Calculated properties

1. LaO4Rb2Y [P2/m]: SevenNet-0+D3(BJ) (machine-learned potential) Hill-averaged shear modulus G_H 36.93 GPa, Young's modulus E in the Hill approximation 95.33 GPa, ν_H 0.290, isotropic aggregate V_P 4.884 km s⁻¹, transverse elastic wave velocity in the polycrystal 2.654 km s⁻¹, Debye temperature from elastic wave velocities 334.4 K
2. Hg3Se2Te2Zn [R3m]: PBEsol mass density 7.449 g/cm^3, average nearest-neighbor distance 2.649 Å, lattice constant a 4.398 Å, unit-cell parameter c 43.13 Å, mean bond length between the Hg site and its 4 nearest neighbours 2.710 Å